Computed values

r²SCAN+rVV10 run on Cs1 Mn1 Se3 Sm1 (010) [Cmcm, #63], Cs termination above 2 Se, from the bulk band edges (remark: 4f levels left out) finished: electron affinity = 1.13 eV
r²SCAN+U run on Cr2Te4O11 [P21/c], (001) surface, ending in O over O and Te, from the bulk band edges finished: electron affinity = 3.39 eV
r²SCAN run on NaCdVO4 [Cmcm], (010) surface, ending in 2 O over Na, from the bulk band edges finished: electron affinity = 3.90 eV
HSE run on FeGa3 [P42/mnm], (100) surface, ending in FeGa2 over FeGa2, from the bulk band edges finished: electron affinity = 3.85 eV
HSE run on MgZnSnF6 [P312], (10-11) surface, ending in F over F and Mg, from the bulk band edges finished: electron affinity = 2.49 eV
r²SCAN run on BaPr2MnS5 [I4/mcm], (101) surface, ending in half a plane of S over S and Pr, from the bulk band edges (remark: 4f levels left out) finished: electron affinity = 4.07 eV
HSE run on Ba1 Nb4 O12 Sr1 (001) [P4/mmm, #123], half a plane of BaO2 termination above Nb2O4, from the bulk band edges finished: electron affinity = 3.48 eV
HSE run on BaMg2Ti2O7 [Imm2], (010) surface, ending in TiO2 over BaO, from the bulk band edges finished: electron affinity = 3.24 eV